Relaxed structures from a DFT study of In on Hf's site near the interface of amorphous HfO2 on amorphous In3GaZn2O8

They can include metastable forms and reference structures, such as a clean host or a free molecule. Learned potentials proposed many of the starting structures, and made any amorphous part.

A periodic cell (Ga10Hf39In31O160Zn20, net moment 1 μB), relaxed in HSE06:
260
Lattice="11 0 0 0 11 0 0 0 26.6804" pbc="T T T"
O 4.303 5.779 0.332
In 1.692 9.236 0.263
O 5.024 0.026 0.541
O 3.448 8.283 0.726
Ga 0.836 4.058 0.763
O 10.501 5.374 0.908
In 9.631 1.806 0.957
Zn 5.045 1.884 1.104
O 0.379 7.781 1.121
O 7.014 5.302 1.434
Zn 6.894 7.388 1.422
O 7.418 9.637 1.474
O 8.846 7.336 1.597
In 9.603 9.379 1.794
O 0.599 2.582 1.933
O 0.694 10.208 1.906
In 1.897 0.933 1.951
O 1.927 5.056 1.979
In 4.844 9.508 1.957
In 3.645 6.523 2.117
Zn 7.203 0.409 2.246
O 3.552 2.149 2.443
Zn 5.915 4.123 2.431
In 8.884 5.255 2.35
Ga 0.715 6.453 2.395
O 9.224 0.395 2.482
O 6.427 2.277 2.515
O 9.162 3.196 2.777
O 5.364 7.619 2.768
O 3.108 10.402 2.936
Zn 3.013 3.813 3.28
O 2.096 7.348 3.273
O 4.595 5.03 3.45
O 5.771 10.702 3.541
O 10.486 5.951 3.656
In 1.521 9.244 3.696
Zn 4.215 0.84 3.844
O 10.247 9.091 3.89
Zn 7.747 2.422 3.965
In 10.995 3.352 4.002
O 7.89 5.622 4.247
O 0.65 1.275 4.313
In 9.929 0.113 4.516
In 5.758 6.573 4.663
In 9.22 7.38 4.661
O 1.844 3.974 4.774
O 7.264 8.091 4.881
O 8 0.674 4.951
In 6.621 9.936 5.314
O 3.462 1.311 5.505
O 9.802 3.672 5.648
O 7.063 3.092 5.685
O 3.817 6.9 5.677
O 1.833 9.292 5.748
Ga 8.091 4.648 5.855
In 1.518 1.105 6.249
In 2.598 5.251 6.219
O 4.728 9.704 6.322
O 6.314 5.511 6.358
O 10.634 0.013 6.529
O 9.893 7.897 6.547
Ga 3.34 8.464 6.514
Ga 4.251 0.402 6.908
In 7.62 1.421 6.948
Zn 5.508 3.595 6.876
Zn 0.298 9.154 6.97
O 7.42 10.358 7.207
O 5.561 1.569 7.405
O 3.833 4.254 7.498
O 8.809 5.292 7.461
O 1.022 5.489 7.491
In 10.571 3.954 7.664
O 2.734 0.279 7.916
O 0.843 2.23 7.919
Ga 9.154 7.023 7.942
O 9.069 2.297 8.076
Zn 6.378 6.049 8.175
O 2.826 8.098 8.252
In 10.299 0.565 8.563
O 7.548 7.543 8.75
O 6.339 4.078 8.82
O 0.478 9.75 8.861
Zn 1.482 6.704 8.974
In 7.038 9.648 9.09
Zn 2.144 1.918 9.343
O 10.421 7.004 9.288
Zn 5.428 1.312 9.412
In 4.313 4.465 9.539
In 2.62 9.775 9.524
O 5.026 10.379 9.592
O 7.292 1.242 9.748
O 9.04 10.032 9.735
In 8.02 3.34 9.757
O 10.031 4.221 9.796
O 5.274 6.421 9.832
O 3.993 2.453 9.886
Ga 10.506 8.786 10.249
O 2.668 5.641 10.255
O 10.422 1.192 10.513
O 2.323 0.438 10.736
O 1.347 8.028 10.706
Ga 9.802 5.889 10.778
In 7.004 7.044 10.998
In 3.77 7.183 11.121
O 1.658 2.956 11.187
O 8.011 5.257 11.182
O 6.675 9.074 11.178
In 8.531 0.56 11.259
O 9.172 7.647 11.315
In 10.616 3.021 11.575
O 3.585 9.145 11.557
Ga 5.181 10.122 11.551
Zn 0.754 0.368 11.817
O 8.518 2.69 11.782
In 3.568 1.916 11.91
O 4.06 4.056 12.128
In 2.044 4.769 12.115
O 10.799 9.673 12.069
O 5.445 0.895 12.224
O 10.883 5.227 12.17
O 5.389 6.756 12.545
In 1.318 8.32 12.777
Zn 8.056 4.198 12.917
O 10.855 1.51 13.137
In 9.118 8.77 13.073
O 8.124 10.705 13.075
O 2.574 6.585 13.177
Ga 4.988 5.101 13.278
O 2.665 1.006 13.564
O 5.25 9.873 13.666
O 6.425 4.158 13.859
O 10.695 7.491 13.863
O 1.238 3.925 13.966
Zn 5.89 8.054 13.986
O 7.738 7.668 14.056
Hf 6.363 0.482 14.198
Zn 3.411 10.353 14.314
O 9.255 4.524 14.421
Hf 10.983 5.583 14.365
Zn 9.785 0.692 14.642
O 2.243 8.78 14.627
Hf 1.221 2.006 14.662
O 4.309 5.325 15.006
O 5.247 1.997 15.123
Hf 3.127 7.012 15.327
O 0.494 10.928 15.341
O 8.052 0.649 15.379
Zn 8.271 6.742 15.611
O 10.478 2.371 15.662
O 4.873 8.022 15.66
Hf 5.813 3.972 15.826
O 1.469 5.945 15.813
O 2.47 2.371 16.225
O 5.865 10.822 16.155
O 9.973 5.929 16.283
O 3.144 10.73 16.263
Hf 9.37 3.806 16.404
O 6.858 5.582 16.438
O 7.503 2.958 16.495
Hf 1.385 9.754 16.652
Hf 4.325 1.258 16.841
O 7.591 8.087 16.976
O 2.486 7.864 17.244
Hf 5.759 9.048 17.165
Hf 7.779 1.006 17.331
O 10.791 8.333 17.331
O 4.595 3.463 17.354
O 0.17 4.102 17.577
O 9.456 10.784 17.643
Hf 0.674 6.468 17.657
Hf 2.07 3.349 17.905
O 8.671 4.764 18.216
O 5.939 1.334 18.305
O 9.247 2.185 18.256
Hf 6.907 6.226 18.35
Hf 9.031 8.882 18.278
O 5.273 7.465 18.423
O 1.299 10.7 18.442
O 4.465 9.956 18.531
O 7.202 10.1 18.508
O 3.378 1.897 18.677
O 2.205 5.223 18.69
O 0.932 2.155 19.117
Hf 10.51 0.594 19.22
O 6.067 4.807 19.286
O 10.718 5.841 19.423
O 8.314 7.28 19.362
Hf 3.565 8.202 19.406
Hf 5.255 3.015 19.476
Hf 10.159 3.689 19.506
O 1.476 7.744 19.69
O 10.025 9.543 19.935
Hf 2.512 0.683 20.083
Hf 5.898 10.71 20.051
O 6.813 2.481 20.557
Hf 1.517 5.805 20.637
O 4.524 1.053 20.727
O 9.882 1.942 20.71
O 8.771 4.452 20.741
O 3.602 6.608 20.656
O 2.697 9.709 20.731
O 5.051 9.05 20.9
O 0.653 0.188 20.989
O 0.573 3.975 21.031
O 4.265 3.716 21.131
In 9.264 6.413 21.056
Hf 0.671 9.068 21.183
O 7.31 10.63 21.403
O 2.321 1.901 21.728
O 0.133 7.008 21.843
Hf 7.528 3.55 22.046
Hf 0.353 2.114 22.105
O 7.99 7.594 22.14
Hf 4.355 5.504 22.239
O 6.353 5.22 22.361
O 2.238 5.651 22.533
Hf 3.887 9.141 22.608
Hf 4.176 2.156 22.663
Hf 8.182 9.494 22.685
O 1.946 8.579 22.818
O 10.202 9.407 22.78
O 4.213 0.035 23.12
O 8.699 5.211 23.194
O 6.196 2.381 23.295
O 8.902 2.56 23.318
O 4.773 7.378 23.278
O 4.01 4.046 23.63
O 0.609 0.659 23.728
O 0.442 3.227 23.828
Hf 7.228 6.559 23.802
Hf 1.31 6.878 23.811
O 7.251 8.635 24.289
O 8.601 10.884 24.277
O 3.22 1.82 24.565
Hf 9.721 4.155 24.566
Hf 7.53 1.688 24.694
Hf 10.501 10.238 24.687
O 10.877 5.912 24.873
O 3.726 9.206 24.851
O 6.13 0.182 24.955
O 5.709 5.778 25.004
O 2.777 6.317 25.038
O 0.577 8.5 25.234
Hf 4.128 0.114 25.272
Hf 1.185 1.879 25.28
O 8.35 6.287 25.541
O 8.063 3.459 25.559
Hf 3.853 4.339 25.605
Hf 4.459 7.392 25.597
Hf 7.293 9.868 26.075
O 10.844 0.546 26.193
O 10.618 3.087 26.229
O 9.297 9.136 26.227
O 2.17 3.502 26.29
Zn 6.784 4.699 26.296
O 5.265 3.196 26.414
Hf 9.997 7.092 26.361
O 2.37 0.298 26.511
O 6.008 8.303 26.573
O 7.939 0.93 26.661

A periodic cell (Ga10Hf39In31O160Zn20, charge -1), relaxed in HSE06:
260
Lattice="11 0 0 0 11 0 0 0 26.6804" pbc="T T T"
O 7.937 0.927 0.004
O 4.296 5.785 0.343
In 1.686 9.243 0.256
O 5.014 0.038 0.551
O 3.438 8.29 0.736
Ga 0.846 4.062 0.762
O 10.504 5.379 0.908
In 9.639 1.81 0.955
Zn 5.039 1.895 1.106
O 0.373 7.793 1.127
O 7.013 5.312 1.44
Zn 6.898 7.396 1.417
O 7.413 9.634 1.478
O 8.85 7.344 1.626
In 9.601 9.387 1.794
In 1.902 0.938 1.942
O 0.603 2.589 1.94
O 0.694 10.218 1.906
O 1.926 5.062 1.983
In 4.846 9.511 1.954
In 3.64 6.532 2.123
Zn 7.201 0.423 2.217
In 8.884 5.257 2.349
O 3.55 2.156 2.447
Zn 5.91 4.131 2.425
Ga 0.709 6.457 2.393
O 9.223 0.401 2.485
O 6.423 2.288 2.518
O 9.161 3.199 2.776
O 5.362 7.625 2.772
O 3.108 10.408 2.938
Zn 3.012 3.82 3.282
O 2.088 7.351 3.279
O 4.593 5.036 3.453
O 5.773 10.713 3.534
O 10.488 5.948 3.658
In 1.517 9.251 3.691
Zn 4.215 0.843 3.847
O 10.247 9.1 3.892
Zn 7.744 2.422 3.965
In 10.995 3.358 4.003
O 7.889 5.626 4.247
O 0.645 1.282 4.319
In 9.925 0.12 4.519
In 9.216 7.385 4.649
In 5.757 6.579 4.662
O 1.844 3.98 4.776
O 7.263 8.098 4.88
O 7.998 0.682 4.956
In 6.618 9.945 5.306
O 3.46 1.312 5.508
O 9.8 3.678 5.646
O 7.061 3.095 5.687
O 3.814 6.908 5.674
O 1.825 9.299 5.743
Ga 8.088 4.651 5.854
In 2.597 5.258 6.22
In 1.516 1.104 6.252
O 4.723 9.709 6.314
O 6.309 5.515 6.355
O 10.628 0.016 6.531
O 9.888 7.898 6.538
Ga 3.332 8.472 6.51
Ga 4.247 0.402 6.915
Zn 5.504 3.597 6.879
In 7.614 1.423 6.958
Zn 0.29 9.156 6.968
O 7.411 10.359 7.201
O 5.554 1.574 7.403
O 3.831 4.263 7.499
O 8.804 5.293 7.459
O 1.015 5.498 7.483
In 10.57 3.958 7.663
O 2.724 0.274 7.911
O 0.842 2.234 7.917
Ga 9.145 7.027 7.934
O 9.072 2.302 8.07
Zn 6.365 6.05 8.174
O 2.813 8.104 8.244
In 10.298 0.57 8.569
O 7.539 7.546 8.737
O 6.332 4.079 8.814
O 0.469 9.752 8.857
Zn 1.472 6.713 8.972
In 7.027 9.648 9.083
O 10.411 7.008 9.277
Zn 5.423 1.32 9.42
Zn 2.126 1.923 9.357
In 4.304 4.463 9.547
In 2.608 9.776 9.526
O 5.016 10.389 9.57
O 7.291 1.256 9.726
In 8.022 3.356 9.749
O 9.031 10.039 9.728
O 10.035 4.225 9.787
O 5.268 6.416 9.828
O 3.981 2.452 9.882
O 2.656 5.649 10.242
Ga 10.498 8.793 10.252
O 10.422 1.193 10.519
O 2.309 0.44 10.737
O 1.323 8.03 10.704
Ga 9.801 5.897 10.77
In 7.003 7.045 10.997
In 3.77 7.174 11.129
O 6.641 9.063 11.149
In 8.521 0.578 11.249
O 1.647 2.961 11.176
O 8.012 5.263 11.161
O 9.169 7.659 11.308
O 3.572 9.143 11.527
Ga 5.163 10.126 11.537
In 10.61 3.023 11.587
O 8.514 2.703 11.769
Zn 0.758 0.383 11.854
In 3.558 1.919 11.918
O 4.043 4.067 12.099
In 2.028 4.778 12.104
O 10.8 9.685 12.075
O 5.422 0.887 12.207
O 10.872 5.227 12.161
O 5.397 6.749 12.535
In 1.319 8.321 12.777
Zn 8.059 4.213 12.911
O 8.06 10.689 13.019
O 2.599 6.594 13.148
In 9.121 8.792 13.07
O 10.834 1.52 13.158
Ga 4.976 5.096 13.265
O 2.623 1.018 13.558
O 5.217 9.866 13.658
O 6.396 4.098 13.785
O 10.698 7.49 13.849
O 1.234 3.934 13.944
O 7.732 7.682 14.022
Zn 5.883 8.056 13.969
Hf 6.364 0.437 14.21
Zn 3.388 10.382 14.331
O 9.204 4.597 14.424
Hf 10.975 5.58 14.375
O 2.247 8.78 14.626
Zn 9.798 0.752 14.711
Hf 1.202 2.036 14.701
O 4.327 5.315 14.998
O 5.218 1.947 15.085
Hf 3.14 7.011 15.332
O 8.075 0.483 15.377
O 0.512 10.972 15.382
Zn 8.296 6.728 15.551
O 4.897 7.999 15.649
O 10.451 2.454 15.664
Hf 5.839 3.913 15.768
O 1.493 5.926 15.801
O 2.475 2.405 16.239
O 5.864 10.797 16.174
O 10.015 5.962 16.253
O 3.138 10.745 16.277
O 7.5 2.834 16.385
O 6.959 5.478 16.372
Hf 9.278 3.887 16.47
Hf 1.391 9.755 16.673
Hf 4.359 1.243 16.858
O 7.644 8.018 16.963
O 2.506 7.853 17.231
Hf 5.814 8.965 17.179
Hf 7.799 0.954 17.319
O 4.705 3.399 17.336
O 10.82 8.322 17.333
O 0.147 4.108 17.598
Hf 0.673 6.447 17.643
O 9.489 10.743 17.64
Hf 2.017 3.332 17.931
O 8.624 4.687 18.244
O 5.973 1.298 18.342
O 9.247 2.12 18.259
Hf 7.064 6.055 18.335
Hf 9.051 8.851 18.277
O 5.313 7.421 18.404
O 4.498 9.923 18.525
O 7.23 10.056 18.495
O 1.313 10.68 18.463
O 3.391 1.906 18.683
O 2.217 5.205 18.686
O 0.928 2.119 19.128
Hf 10.5 0.59 19.229
O 5.965 4.856 19.327
O 10.743 5.877 19.436
O 8.297 7.295 19.386
Hf 3.627 8.164 19.392
Hf 5.276 3.027 19.473
Hf 10.039 3.72 19.478
O 1.518 7.748 19.699
O 10.044 9.516 19.943
Hf 5.905 10.69 20.026
Hf 2.52 0.678 20.078
O 6.835 2.538 20.572
Hf 1.518 5.796 20.624
O 4.545 1.036 20.731
O 9.859 1.952 20.712
O 3.611 6.586 20.662
O 2.723 9.713 20.74
O 8.787 4.518 20.827
O 5.069 9.026 20.903
O 0.656 0.193 20.995
O 0.561 3.975 21.002
In 9.291 6.479 21.036
O 4.269 3.694 21.148
Hf 0.703 9.07 21.17
O 7.325 10.628 21.38
O 2.334 1.898 21.725
O 0.148 7.023 21.856
Hf 0.36 2.143 22.066
Hf 7.525 3.582 22.08
Hf 4.352 5.489 22.228
O 8.012 7.599 22.176
O 6.343 5.242 22.376
O 2.232 5.646 22.537
Hf 3.897 9.139 22.599
Hf 4.184 2.147 22.657
Hf 8.185 9.51 22.685
O 1.957 8.582 22.827
O 10.202 9.419 22.783
O 4.234 0.026 23.128
O 6.199 2.393 23.322
O 8.898 2.565 23.344
O 8.647 5.202 23.287
O 4.772 7.378 23.297
O 4.006 4.04 23.636
O 0.613 0.664 23.727
O 0.449 3.228 23.817
Hf 7.208 6.58 23.817
Hf 1.306 6.879 23.801
O 7.23 8.665 24.288
O 8.599 10.896 24.287
O 3.222 1.81 24.563
Hf 9.736 4.135 24.573
Hf 7.53 1.701 24.716
Hf 10.505 10.248 24.676
O 10.856 5.922 24.869
O 3.714 9.209 24.864
O 6.132 0.194 24.974
O 5.697 5.774 25.02
O 2.767 6.318 25.047
O 0.571 8.506 25.236
Hf 4.13 0.113 25.273
Hf 1.194 1.879 25.268
O 8.09 3.454 25.61
Hf 3.864 4.346 25.605
O 8.309 6.36 25.59
Hf 4.444 7.395 25.6
Hf 7.295 9.868 26.074
O 10.847 0.556 26.193
O 10.639 3.089 26.233
O 9.299 9.148 26.236
O 2.182 3.502 26.293
Zn 6.802 4.715 26.297
O 5.276 3.203 26.419
Hf 9.992 7.101 26.36
O 2.37 0.302 26.514
O 5.994 8.313 26.578

A periodic cell (Ga10Hf40In30O160Zn20), relaxed in r2SCAN:
260
Lattice="11 0 0 0 11 0 0 0 26.6804" pbc="T T T"
O 4.25 5.671 0.339
In 1.702 9.238 0.295
O 5.073 10.912 0.456
Ga 0.777 4.068 0.699
O 3.472 8.232 0.72
O 10.388 5.317 0.756
In 9.596 1.797 0.946
O 0.394 7.694 1.048
Zn 5.04 1.796 1.056
O 6.948 5.245 1.384
O 8.815 7.287 1.436
Zn 6.867 7.358 1.414
O 7.393 9.636 1.444
O 0.505 2.585 1.83
In 9.596 9.326 1.786
O 0.693 10.142 1.917
O 1.856 5.007 1.987
In 4.821 9.49 2.007
In 3.639 6.436 2.141
In 1.768 0.939 2.184
In 8.84 5.239 2.285
Zn 7.235 0.332 2.402
O 3.518 2.129 2.373
Ga 0.724 6.457 2.405
O 9.233 0.349 2.459
O 6.352 2.187 2.519
Zn 5.906 4.057 2.473
O 9.083 3.172 2.723
O 5.37 7.565 2.734
O 3.112 10.388 2.98
Zn 2.99 3.742 3.33
O 2.11 7.312 3.291
O 4.563 4.965 3.478
O 10.479 5.852 3.607
O 5.778 10.636 3.581
Zn 4.304 0.89 3.782
In 1.554 9.206 3.817
O 10.258 9.013 3.873
Zn 7.731 2.405 3.951
In 10.928 3.44 3.953
O 0.685 1.296 4.19
O 7.859 5.594 4.197
In 9.969 0.074 4.52
In 5.758 6.546 4.667
In 9.23 7.334 4.714
O 8.016 0.653 4.926
O 1.826 3.819 4.865
O 7.262 8.049 4.913
O 3.53 1.388 5.425
In 6.653 9.903 5.389
O 7.032 3.069 5.649
O 9.764 3.676 5.653
O 3.865 6.866 5.747
Ga 8.059 4.639 5.835
O 1.894 9.13 5.873
In 1.555 1.434 6.174
In 2.599 5.227 6.233
O 6.298 5.452 6.359
O 4.755 9.704 6.415
O 10.759 0.113 6.51
O 9.886 8.003 6.573
Ga 3.426 8.404 6.642
Ga 4.248 0.443 6.837
Zn 5.476 3.562 6.845
In 7.647 1.435 6.931
Zn 0.324 9.223 6.99
O 7.517 10.364 7.247
O 5.579 1.553 7.422
O 8.782 5.375 7.43
O 3.787 4.149 7.511
O 0.988 5.574 7.459
In 10.523 4.03 7.681
O 2.727 0.445 7.85
O 0.843 2.358 7.949
Ga 9.128 7.113 7.948
O 9.057 2.334 8.115
Zn 6.474 6.026 8.154
O 3 8.092 8.473
In 10.345 0.608 8.551
O 6.362 4.052 8.799
O 7.531 7.591 8.783
O 0.547 9.765 8.9
Zn 1.382 6.674 9.002
In 7.054 9.718 9.138
O 10.375 7.032 9.309
Zn 5.416 1.305 9.405
Zn 2.143 2.075 9.365
In 2.663 9.997 9.42
In 4.359 4.458 9.53
O 4.92 10.382 9.656
O 7.274 1.144 9.777
In 8.008 3.32 9.8
O 10.021 4.264 9.828
O 5.331 6.405 9.765
O 9.1 10.024 9.771
O 4.022 2.461 9.93
O 2.689 5.628 10.205
Ga 10.536 8.786 10.285
O 10.445 1.229 10.514
In 3.719 7.411 10.59
O 2.325 0.531 10.753
Ga 9.778 5.917 10.82
O 1.301 7.875 10.757
In 6.98 7.074 11.031
O 1.674 3.021 11.204
O 7.983 5.261 11.221
O 6.64 9.125 11.205
In 8.573 0.54 11.283
O 9.146 7.658 11.377
In 10.628 3.059 11.596
Ga 5.115 10.127 11.611
O 3.489 9.143 11.672
Zn 0.757 0.361 11.802
O 8.511 2.681 11.828
In 3.578 1.958 11.954
In 2.075 4.858 12.096
O 10.843 9.666 12.098
O 4.066 4.075 12.193
O 10.878 5.256 12.214
O 5.45 0.91 12.285
O 5.3 6.821 12.504
In 1.404 8.334 12.794
Zn 8.11 4.234 12.944
O 10.851 1.496 13.132
O 8.168 10.711 13.133
In 9.15 8.752 13.15
Ga 5.018 5.173 13.265
O 2.277 6.477 13.482
O 2.671 0.995 13.6
O 5.241 9.864 13.685
O 6.478 4.267 13.898
O 1.238 3.898 13.976
O 10.715 7.544 13.977
Zn 5.852 8.029 13.964
O 7.712 7.681 14.143
Hf 6.372 0.467 14.197
Zn 3.416 10.341 14.331
Hf 0.085 5.629 14.396
O 9.296 4.591 14.462
Zn 9.744 0.668 14.573
Hf 1.211 2.01 14.638
O 2.245 8.79 14.727
O 4.373 5.356 15.046
O 5.289 2.028 15.14
O 8.056 0.604 15.425
Hf 3.114 6.974 15.39
O 0.443 10.945 15.357
O 10.427 2.4 15.625
Zn 8.308 6.719 15.646
O 4.871 8.011 15.678
Hf 5.851 3.978 15.823
O 1.514 5.851 15.976
O 5.821 10.8 16.134
O 2.479 2.389 16.203
O 3.11 10.757 16.283
Hf 9.382 3.806 16.4
O 9.985 5.93 16.385
O 7.542 2.933 16.505
O 7.032 5.458 16.619
Hf 1.357 9.766 16.618
Hf 4.333 1.248 16.819
O 7.579 8.016 17.063
Hf 5.769 9.035 17.154
Hf 7.808 1.006 17.347
O 2.489 7.872 17.327
O 4.59 3.526 17.368
O 10.778 8.337 17.361
O 0.154 4.086 17.606
Hf 0.645 6.492 17.708
O 9.473 10.726 17.658
Hf 2.125 3.372 17.869
O 9.332 2.13 18.228
O 5.931 1.344 18.266
Hf 9.014 8.857 18.316
O 5.242 7.477 18.426
O 1.289 10.714 18.447
Hf 6.855 6.219 18.468
O 4.469 9.975 18.514
O 7.212 10.101 18.503
O 3.38 1.91 18.658
O 2.189 5.211 18.748
O 8.387 4.589 18.793
O 0.954 2.185 19.125
Hf 10.516 0.562 19.206
Hf 3.517 8.232 19.337
Hf 5.234 3.048 19.434
Hf 10.302 3.627 19.456
O 5.808 4.956 19.47
O 10.681 5.846 19.493
O 8.314 7.24 19.497
O 1.429 7.744 19.713
O 10.008 9.512 19.977
Hf 5.911 10.736 20.031
Hf 2.518 0.705 20.082
O 8.547 4.574 20.263
O 6.865 2.497 20.414
Hf 1.558 5.821 20.65
O 3.602 6.674 20.642
O 4.535 1.079 20.709
O 9.85 1.992 20.703
O 2.718 9.727 20.703
O 5.118 9.086 20.897
O 0.638 0.195 20.986
O 4.214 3.664 21.099
O 0.514 4.013 21.068
Hf 9.342 6.364 21.125
Hf 0.698 9.106 21.205
O 7.378 10.689 21.349
O 2.295 1.908 21.727
O 0.12 6.997 21.859
Hf 7.565 3.423 21.978
Hf 4.435 5.456 22.112
O 8.121 7.567 22.146
Hf 0.312 2.098 22.15
O 6.469 5.162 22.371
O 2.312 5.644 22.508
Hf 4.149 2.145 22.647
O 9.043 4.996 22.623
Hf 3.952 9.092 22.585
Hf 8.217 9.54 22.64
O 1.998 8.551 22.784
O 10.241 9.403 22.769
O 4.157 0.01 23.077
O 6.24 2.358 23.133
O 8.957 2.474 23.245
O 4.922 7.298 23.186
O 4.089 4.059 23.572
O 0.595 0.65 23.725
O 0.49 3.238 23.798
Hf 7.049 6.681 23.766
Hf 1.376 6.862 23.819
O 7.139 8.723 24.161
O 8.611 10.877 24.223
O 3.241 1.855 24.547
Hf 9.739 4.189 24.468
Hf 7.544 1.675 24.641
Hf 10.495 10.204 24.709
O 10.943 5.865 24.813
O 3.818 9.129 24.796
O 6.11 0.226 24.873
O 5.711 5.755 25.044
O 2.817 6.277 25.004
O 8.459 6.24 25.143
Hf 4.102 0.079 25.226
O 0.578 8.459 25.211
Hf 1.171 1.839 25.302
O 7.99 3.549 25.325
Hf 3.84 4.261 25.557
Hf 4.45 7.34 25.688
O 10.537 3.043 26.095
O 9.233 9.097 26.137
Hf 7.232 9.905 26.065
O 10.83 0.494 26.207
O 2.117 3.513 26.237
O 5.262 3.087 26.323
Zn 6.708 4.582 26.29
Hf 9.996 7.073 26.275
O 2.366 0.24 26.398
O 6.103 8.203 26.474
O 7.931 0.966 26.568
